DFT results

Crystal  Symmetry  Theory  Mean density of states in a window of roughly ±0.2 eV centred on EF [states/eV per atom]  Average Fermi velocity [10⁵ m/s]
Ru2SiZn  P4/mmm, no. 123  WC  0.882  3.890